{"formula": "Ba2IrH5", "sg": "I4mm, #107", "xc": "SCAN", "remark": "doubtful: it includes the strain energy of another functional's geometry", "formation energy [eV/atom]": -0.68}
{"formula": "InAuSb2", "sg": "Pmm2, #25", "xc": "DFT-r2SCAN", "volume [Å³/atom]": 25.2}